compound; symmetry; case; functional; substitutional energy [eV]
In₃Ga₂As₃Sb₂; #22; Ge_Ga defect, substitution level 1/6; HSE06; 1.28